{"compound": "bare monoclinic HfO2(001)", "system": "C atom (bonded to 3 F and C; C-F 1.31 to 1.43 Å, C-C 1.54 Å) of intact adsorbed hexafluoroacetylacetone (enol), coverage 0.95 per nm²", "method": "PBEsol ΔSCF on r²SCAN+rVV10 geometries", "remark": "its lab check passed, but had no case like this; the surface is metastable, as it has a lower form; at best metastable, as a reacted form is lower; a bond of the surface opens; less sure, as electrons probably drifted into a level that the hole pulls down", "BE(C 1s) relative to E_vac of the surface prior to adsorption (single-line experimental calibration) [eV]": 297.93}
{"compound": "(0001) face of beta-Si3N4 bearing 6.0 NH2 and 6.0 NH species per square nanometre", "system": "C atom (in a molecule with no bond to the surface; bonded to H and 2 C; one of 4 alike) of intact adsorbed benzotriazole, coverage = 0.67/nm2", "method": "HSE06 ΔSCF on r²SCAN+rVV10 geometries", "remark": "its lab check passed, but had no case like this", "BE(C 1s) relative to E_vac of the surface prior to adsorption (single-line experimental calibration) [eV]": 289.16}
{"compound": "bare Ge(100) slab with p(2×2) dimer buckling", "system": "C atom (in C2H5; bonded to 3 H and C) of reacted GaEt3 (split into C4H10Ga (on Ge) and C2H5 (on Ge)), coverage = 0.78/nm2", "method": "r²SCAN ΔSCF on r²SCAN+rVV10 geometries", "remark": "its lab check passed, but had no case like this; other products may be lower", "BE(C 1s) relative to E_vac of the surface prior to adsorption (single-line experimental calibration) [eV]": 289.38}
{"compound": "hydroxylated (-111) surface of monoclinic ZrO2 with 4.5 bridging OH groups per nm²", "system": "C atom (in C9H17N2O3Zr; bonded to H, 2 C and Zr; one of 5 alike) of the adsorbed product of the step O-Zr(C5H5)(NMe2)2* + O3 → O-Zr(C5H5)(NMe2)(NMeCH2-OOOH)* (earlier: ZrCp(NMe2)3 binds at O-H and loses NMe2 as HNMe2), coverage = 0.75/nm2", "method": "r²SCAN ΔSCF on r²SCAN+rVV10 geometries", "remark": "its lab check passed, but had no case like this; the product may have lower forms", "BE(C 1s) relative to E_vac of the surface prior to adsorption (single-line experimental calibration) [eV]": 289.15}